LiPS3 (C2/m)
functional: rev-vdW-DF2
electron effective mass m*: 1.79 m₀

TlPbI₂Br (P4/mmm, #123)
functional: AM05
electron effective mass m*: 0.15 m₀

Sc₄GaAl₃N₈ (Pm, #6), -2% uniaxial strain parallel to [100]
functional: PBEsol
remark: doubtful
electron effective mass m*: 0.21 m₀

Sn5MgO6 (P4mm), +1.5% biaxial strain in the (001) plane
functional: r2SCAN+D3(BJ)
electron effective mass m*: 0.37 m₀

Hf3S4Se2, sheet, +1% uniaxial strain in its plane, at right angles to a shortest lattice vector, other dimensions held
functional: PBE
remark: doubtful
electron effective mass m*: 0.42 m₀

Ba₂CaAs₂ (Cmc2₁, #36)
functional: PBEsol
electron effective mass m*: 0.38 m₀

BaSrHfTiO₆ (P4/nmm, #129)
functional: PBEsol
remark: doubtful
electron effective mass m*: 0.66 m₀

ordered ZnSe₀.₈Te₀.₂ (I-4m2, #119), [110]–[001] shear strain: +3%
functional: PBEsol
electron effective mass m*: 0.09 m₀

SrCeO₃ (P3m1, #156)
functional: SCAN
remark: doubtful
electron effective mass m*: 9.03 m₀

3R-WS₂ (R3m, #160), uniaxial [0001] strain of +2%, laterally clamped
functional: LDA
electron effective mass m*: 0.51 m₀

Ba₂ZrTiO₆ (Amm2, #38), -1% uniaxial strain parallel to [100]
functional: LDA
electron effective mass m*: 0.70 m₀

ordered Ga₀.₅Al₀.₅N (P3m1, #156), under biaxial strain of -1.2% in the (0001) plane
functional: LAK
electron effective mass m*: 0.27 m₀

defect chalcopyrite CdAl₂Te₄, under biaxial strain of -1.5% in the (001) plane
functional: RPBE+D3
electron effective mass m*: 0.30 m₀

YIn₂N₃ (P-3m1, #164)
functional: PBEsol
electron effective mass m*: 0.13 m₀

Pb₃SnTi₂O₉ (Cmmm, #65), under 1.5 GPa pressure
functional: r²SCAN
remark: doubtful
electron effective mass m*: 1.30 m₀

cubic perovskite CaSnO₃ (Pm-3m, #221)
functional: PBE
electron effective mass m*: 0.20 m₀